r2SCAN gives a neutral As monovacancy (site 1 of 3) in La$_{2}$Cu$_{3}$AuAs$_{4}$ [P$\bar{4}$m2] (40-atom supercell) a density of states within about 0.4 eV of the Fermi level of 0.214 states/eV per atom.
r2SCAN gives neutral antisite Sn on the Ge sublattice (site 3 of 3) in SnGe$_{3}$ [R$\bar{3}$m] (32-atom supercell) a density of states within about 0.4 eV of the Fermi level of 0.060 states/eV per atom.
PBEsol predicts that a neutral W monovacancy (next to 4 Ge and 6 Si) in W$_{2}$Mo$_{2}$GeSi$_{7}$ [P4mm] (48-atom supercell) has a density of states within about 0.4 eV of the Fermi level of 0.196 states/eV per atom.
PBEsol predicts that neutral Ar in an interstitial position in La$_{3}$Ru$_{2}$ [R$\bar{3}$c] (30-atom supercell) has a density of states within about 0.4 eV of the Fermi level of 0.649 states/eV per atom.
r2SCAN predicts that Sc$_{3}$Rh$_{4}$Ga [R$\bar{3}$m] (remark: doubtful: the average over energy may be far from the value at the Fermi level itself, and can even change the other way) has a density of states within about 0.4 eV of the Fermi level of 0.303 states/eV per atom.
TM predicts that a neutral Mg monovacancy in Sr$_{3}$MgAl$_{8}$ [R3m] (48-atom supercell) has a density of states within about 0.4 eV of the Fermi level of 0.534 states/eV per atom.
AM05 gives NbCo$_{5}$ [F$\bar{4}$3m] a density of states within about 0.4 eV of the Fermi level of 1.454 states/eV per atom, a spin polarisation near the Fermi level of -61.60 % and a largest spin moment on one atom of 1.581 μB.
PBEsol gives Zr substituting for Hf in Hf2S [P-3m1] (1 in 18) a density of states within about 0.4 eV of the Fermi level of 0.346 states/eV per atom.
HSE06 predicts that a neutral Fe-on-Mn antisite in ScMnFe4 [F-43m] (24-atom cell) has a density of states within about 0.4 eV of the Fermi level of 0.568 states/eV per atom, a spin polarisation near the Fermi level of -64.79 %, a net spin moment of the cell of 53.56 μB and a largest spin moment on one atom of 4.049 μB.
GFN1-xTB (tight binding) gives a substitutional S impurity at the Se site (site 3 of 7) in TiMo$_{3}$Se$_{7}$Te [P1] (on 1 of 14 sublattice sites) (remark: doubtful: it relaxed to a cell whose proportions differ from the given one's by over 8%) a density of states within about 0.4 eV of the Fermi level of 0.484 states/eV per atom.
AM05 predicts that Cd substituting for Sn in PdAuSn4 [P4/mmm] (25% Cd) has a density of states within about 0.4 eV of the Fermi level of 0.372 states/eV per atom.
HSE06 predicts that Ca$_{2}$Zn$_{3}$GaGe$_{4}$ [P$\bar{4}$m2] has a density of states within about 0.4 eV of the Fermi level of 0.174 states/eV per atom.
r2SCAN gives Pd substituting for Ni in PtNiCu3 [C2] (1 in 7) a density of states within about 0.4 eV of the Fermi level of 0.825 states/eV per atom.
r2SCAN gives a neutral W-on-Ru antisite (site 2 of 8) in W3MoRu12 [Pmm2] (32-atom cell) a density of states within about 0.4 eV of the Fermi level of 0.908 states/eV per atom.
HSEsol predicts that a substitutional Na impurity at the Pd site in cubic palladium diselenide (on 1 of 8 sublattice sites) has a density of states within about 0.4 eV of the Fermi level of 0.409 states/eV per atom.
PBEsol predicts that a neutral Ge vacancy in TiVGe [I4/mmm] (30-atom cell) has a density of states within about 0.4 eV of the Fermi level of 0.732 states/eV per atom.
vdW-DF gives a substitutional Co impurity at the Ir site (site 2 of 2) in Mg$_{2}$Ir$_{3}$Zn$_{3}$ [Amm2] (on 1 of 9 sublattice sites) a density of states within about 0.4 eV of the Fermi level of 0.553 states/eV per atom, a spin polarisation near the Fermi level of -20.31 %, a net spin moment of the cell of 1.186 μB and a largest spin moment on one atom of 1.243 μB.
HSE06 predicts that Mg$_{9}$Zr$_{3}$Zn$_{2}$Cu$_{22}$ [P31m] (intermediate pair) has a density of states within about 0.4 eV of the Fermi level of 0.327 states/eV per atom.
AM05 gives C54 titanium digermanide [Fddd] a density of states within about 0.4 eV of the Fermi level of 0.384 states/eV per atom.
r2SCAN gives neutral B in an interstitial position in YScRuAg [P4mm] (32-atom supercell) a density of states within about 0.4 eV of the Fermi level of 0.553 states/eV per atom.
HSE06 predicts that MgZrGa$_{2}$ [P4/mmm] has a density of states within about 0.4 eV of the Fermi level of 0.260 states/eV per atom.
r2SCAN gives a neutral C monovacancy (next to 6 Hf) in Hf$_{5}$TaC$_{2}$ [P3m1] (32-atom supercell) a density of states within about 0.4 eV of the Fermi level of 0.747 states/eV per atom.
HSE06 predicts that a substitutional Mn impurity at the Mg site (site 2 of 5) in Mg$_{15}$Bi [P$\bar{6}$m2] (on 1 of 30 sublattice sites) has a density of states within about 0.4 eV of the Fermi level of 0.363 states/eV per atom, a spin polarisation near the Fermi level of -3.30 %, a net spin moment of the cell of 4.11 μB and a largest spin moment on one atom of 4.384 μB.
optB88-vdW gives the point defect V_Al (q = 0) (site 1 of 6) in Al12W2NbTi [No. 47] (supercell size: 32 atoms) a density of states within about 0.4 eV of the Fermi level of 0.236 states/eV per atom.